Calculated properties

[PBEsol] 4-atom Rh cluster on bare W-terminated WC(0001), most stable structure located, not reacted with the substrate (remark: the same calculation in r2SCAN+rVV10 missed its lab check; a larger cell may hold a lower, longer shape): binding energy per atom against isolated adatoms (positive if bound) = 0.23 eV, energy to detach one atom as an isolated adatom = 0.34 eV, energy per atom relative to the bulk metal = -0.29 eV, binding energy per atom against free atoms (positive if bound) = 6.97 eV, energy to split into adsorbed clusters of 2 and 2 atoms = 0.74 eV
[optB88-vdW//rev-vdW-DF2] reaction Mo(cyclo[CCHCHCHCH])CpCl2* → MoCpCl2* + cyclo[CCHCHCHCH]* on Mo(110) (remark: this method puts whole depositions too far uphill): reaction energy (each species adsorbed separately) = 0.52 eV
[harmonic transition-state theory on RPBE//rev-vdW-DF2] conversion of Ru(acac)3 adsorbed on Ru(10-11) to surface-bound Ru(CH3C(O)CHC(CH2)O)(acac)2 plus one hydrogen adatom, acac: acetylacetonate (remark: the barrier may be far too high, as the path may not begin at the reactant's lowest pose): log10 of the reaction probability per collision from the gas (300 °C) = -5.8
[r²SCAN+rVV10] amorphous SiO2 with 4.1 OH per nm², band of the symmetric C-H stretch of CH2 bonded to C and N (one mode per cell) at the reacting site after the step O-H* + O-Hf(NEtMe)3* → (O)2Hf(NEtMe)2* + HNEtMe (earlier: Hf(NEtMe)4 binds at O-H and loses NEtMe as HNEtMe), 1.5 nm² cell (remark: one small patch, and a learned potential made the glass; the product may have lower forms): mean length of the stretching bonds = 1.100 Å, Cartesian force constant between the bond's two atoms (along the bond) = 27.8 eV/Å²
[ωB97X-D3(BJ)] gaseous GaCl2, name: gallium dichloride: zero-point energy = 0.058 eV
[rev-vdW-DF2] atomic Cu adsorbed on Al-terminated θ-CuAl2(001) precovered with 8.2 Cl per nm², slab cell with a surface area of 1.46 nm² (remark: the surface itself rearranges; an adsorbed atom has sunk below the surface): net Bader charge on the adsorbate = -1.56 e, work function change on adsorption = 0.15 eV, highest harmonic wavenumber of the adsorbate = 203 cm-1
[r²SCAN+rVV10] GaN in the NaCl (B1) structure containing 8.33% zinc and 4.17% tantalum on the metal sites, fully relaxed, single Ga42Zn4Ta2N48 SQS (remark: this method missed its lab check): energy relative to the wurtzite phase = 788.1 meV per formula unit
[r²SCAN+rVV10] slab model of the antipolar orthorhombic Pbca Hf0.5Zr0.5O2 (010) surface (free-standing, 4 cation layers), 10.0 x 5.2 x 5.1 Å reference cell for hkl, interleaved Hf and Zr planes, uncovered surfaces (remark: not checked against measurements; the k-mesh can miss a band edge): electron affinity (from the bulk band edge, mean of both faces) = 4.54 eV
[binary-encounter-Bethe (BEB) theory on Hartree-Fock orbitals with an ωB97M-V threshold] gaseous SiHFClBr, name: bromochlorofluorosilane (remark: not checked against measurements): total electron-impact ionization cross section at 12 eV = 0.0783 Å², total electron-impact ionization cross section at 15 eV = 1.05 Å², total electron-impact ionization cross section at 20 eV = 3.38 Å², total electron-impact ionization cross section at 30 eV = 6.76 Å², total electron-impact ionization cross section at 50 eV = 9.55 Å², total electron-impact ionization cross section at 70 eV = 10.1 Å²
[rev-vdW-DF2//r²SCAN+rVV10] InCl3 on a β-Si3N4(0001) substrate with NH2 and NH areal densities of 6.0 and 6.0 nm⁻², respectively, adsorbed without dissociation, 0.67/nm² (remark: not checked against measurements; counts from the monomer, though the vapour can be largely dimers): adsorption energy (negative if bound) = -1.79 eV
[ωB97X-D3(BJ)] the gas-phase ligand exchange Nb(CH3O)5 + AlH3 → NbH(CH3O)4 + AlH2(CH3O): Nb-O distance (reacting bond in the first reactant) = 1.90 Å, Nb-O Mayer bond order (reacting bond in the first reactant) = 0.96, Hirshfeld charge on the Nb in the first reactant = 1.00 e, Al-H distance (reacting bond in the second reactant) = 1.59 Å, Al-H Mayer bond order (reacting bond in the second reactant) = 0.95, Hirshfeld charge on the Al in the second reactant = 0.49 e
[ωB97M-V/SMD//B3LYP-D4] the aqueous cleavage of the Si-O bond of Si(OH)3-OSi(OH)3 (a cluster model of SiO2) by water, 2 further explicit waters, in pure water, associative path (remark: this method missed its lab check): electronic energy of the product complex relative to the separated reactants = -42.0 kJ/mol
[r²SCAN+rVV10] a free-standing (011) film of 16 cation layers cut from monoclinic (P21/c) ZrO2, bare (remark: not checked against measurements): mean cation Bader charge in cation layer 1 (counted from the surface, mean of both faces) = 2.60 e, mean cation Bader charge in cation layer 2 (counted from the surface, mean of both faces) = 2.66 e, mean cation Bader charge in cation layer 3 (counted from the surface, mean of both faces) = 2.67 e, mean cation Bader charge in cation layer 4 (counted from the surface, mean of both faces) = 2.67 e, mean cation Bader charge in cation layer 5 (counted from the surface, mean of both faces) = 2.68 e, mean cation Bader charge in cation layer 6 (counted from the surface, mean of both faces) = 2.67 e
[ωB97M-V//ωB97X-D3(BJ)] the gas-phase dissociation SiF(NH3)⁺ → Si(NH3) + F⁺ (remark: not checked against measurements): dissociation energy at 0 K = 17.62 eV
[HSE06 on r²SCAN geometries] In-Ga-O in the amorphous phase (In:Ga at. ratio 1:1), O atom (bonded to 1 In and 2 Ga; 3.09 Å from the defect) at an O vacancy holding one H (charge +1; as H on metal; the missing O was bonded to 1 In and 2 Ga; nearest metals Ga at 1.8 Å, In at 2.0 Å, Ga at 2.7 Å, Ga at 3.0 Å and In at 3.2 Å) (remark: such values missed their lab check; a learned potential made the glass): quadrupole coupling C_Q of ¹⁷O = 5.92 MHz
[DD-PBE0 on r²SCAN geometries] an extra Sb atom in hydrogenated amorphous silicon nitride (SiN:H) with 20% H, charge +3, Fermi level at mid-gap, mean over cells' lowest sites (remark: not checked against measurements; the glass is a bond-switching model; the guest binds to a flaw of the glass in some cells): solution energy (against a free Sb atom) = 2.72 eV